wurtzite GaN (P63mc, hexagonal), Ge on the Ga site paired with Mn on the Ga site, M_tot = 3 μ_B at q = +2, M_tot = 4 μ_B at q = +1
functional: DD-r2SCAN + one-dimensional multiphonon theory with HSE06 coupling
remark: the pair isn't bound at some charges; from an extrapolated curve; such values missed their lab check badly, and real capture can be far faster
direct nonradiative multiphonon hole capture cross section at room temperature, initial charge state +1: 1.4e-16 cm²

tetragonal O3SrTi, Mo on the Ti site, M_tot = 1 μ_B at q = +1, M_tot = 2 μ_B at q = 0
functional: r2SCAN + one-dimensional multiphonon theory with HSE06 coupling
remark: the carrier changes its orbital on the way; depends on the cell's size; may include a distortion of the host itself; from an extrapolated curve; other routes probably dominate; such values missed their lab check badly, and real capture can be far faster
direct nonradiative multiphonon hole capture cross section at room temperature, initial charge state 0: 6.2e-21 cm²

monoclinic HfO2 (P21/c), La on Hf's site next to Zr on Hf's site, net spin 2 μB at charge +1 and 1 μB at charge 0
functional: HISS + one-dimensional multiphonon theory with HSE06 coupling
remark: the host also self-traps holes; from an extrapolated curve; near or past the s-wave limit, so it only shows fast capture; such values missed their lab check badly, and real capture can be far faster
direct nonradiative multiphonon hole capture cross section at room temperature, initial charge state 0: 8e-15 cm²

HfO4Zr (Pc, monoclinic), S on the O site, on the O sublattice with 2 Hf and 1 Zr neighbours, average bond length 2.11 Å, total magnetization 0 μB for q = +4 and 1 μB for q = +3, in a metastable structure at q = +4
functional: HISS + one-dimensional multiphonon theory with HSE06 coupling
remark: it has rearranged away from the named sites; one charge is never the lowest (negative U); the host also self-traps holes; the repulsion is overstated; such values missed their lab check badly, and real capture can be far faster
direct nonradiative multiphonon hole capture cross section at room temperature, initial charge state +3: 1.8e-19 cm²

wurtzite AlN (P63mc), Au on Al's site, net spin 2 μB at charge +2 and 3 μB at charge +1
functional: HSE06 + one-dimensional multiphonon theory
remark: such values missed their lab check badly, and real capture can be far faster
direct nonradiative multiphonon hole capture cross section at room temperature, initial charge state +1: 2.5e-19 cm²
direct nonradiative multiphonon hole capture cross section at T = 150 K, initial charge state +1: 9.3e-22 cm²
direct nonradiative multiphonon hole capture cross section at T = 450 K, initial charge state +1: 2.5e-18 cm²
direct multiphonon rate coefficient for hole capture at room temperature into the defect with initial charge q = +1: 2.3e-12 cm³/s
Ea of the hole-capture cross-section σp(T) around 300 K (initial charge state q = +1): 0.17 eV

4H-CSi, Al on the Si site paired with a missing C atom, at the h site of C and the k site of Si, spin moment 1 μB in charge state 0 and 0 μB in charge state -1
functional: r2SCAN + one-dimensional multiphonon theory with HSE06 coupling
remark: the spin is unsure; such values missed their lab check badly, and real capture can be far faster
σn (direct multiphonon, 300 K, q = 0): 4.2e-14 cm²

alpha-Al2O3 (R-3c), Pt on Al's site, net spin 1 μB at charge +2 and 0 μB at charge +1
functional: HSE06 + one-dimensional multiphonon theory
remark: such values missed their lab check badly, and real capture can be far faster
direct nonradiative multiphonon hole capture cross section at room temperature, initial charge state +1: 2.6e-20 cm²
direct nonradiative multiphonon hole capture cross section at T = 150 K, initial charge state +1: 1.4e-21 cm²
direct nonradiative multiphonon hole capture cross section at T = 450 K, initial charge state +1: 1.7e-19 cm²
direct multiphonon rate coefficient for hole capture at room temperature into the defect with initial charge q = +1: 2.1e-13 cm³/s
Ea of the hole-capture cross-section σp(T) around 300 K (initial charge state q = +1): 0.12 eV

hexagonal La2O3 (P-3m1, trigonal), C on the La site, net magnetization 1 μB (q = -2), 2 μB (q = -3), metastable geometry for q = -3
functional: HISS + one-dimensional multiphonon theory with HSE06 coupling
remark: it has rearranged away from the named sites; one charge is never the lowest (negative U); the same atoms are lower as another defect; such values missed their lab check badly, and real capture can be far faster
σn (direct multiphonon, 300 K, q = -2): 1.1e-18 cm²

zinc blende AsGa (F-43m, cubic), Mo interstitial, M_tot = 2 μ_B at q = +2, M_tot = 1 μ_B at q = +1
functional: r2SCAN + one-dimensional multiphonon theory with HSE06 coupling
remark: from an extrapolated curve; such values missed their lab check badly, and real capture can be far faster
direct nonradiative multiphonon hole capture cross section at room temperature, initial charge state +1: 2.3e-15 cm²